Calculated properties

crystal	space group	system	lab value	theory	calculated min. direct gap [eV]
rhombohedral Ga₂InScN₄	R3̄m, #166	-1.2% biaxial strain in the (0001) plane	-	DFT (PBEsol)	1.870
SrAg2Te2	I4/mmm	-	-	DFT-LDA	0.322
trigonal Cs₃As₂Cl₉	P3̄m1, #164	-	-	DD-r2SCANH	4.436
monoclinic SiGe₃O₈	P2/m, #10	-	-	HSE06 hybrid DFT	4.438
CdPtH6	R-3	on the lattice of PdPtH6	-	rSCAN	2.756
triclinic ZnCdSi₂SbP₃	P1, #1	at 2 GPa	-	HSE06 hybrid DFT	1.571
PNO	I212121	+2% biaxial strain in the (010) plane, other dimensions held	-	DD-r2SCANH	8.821
SnO	Pmn21	-	SnO (P4/nmm): smallest direct gap 2.5 eV	GW (G0W0@r2SCAN)	3.140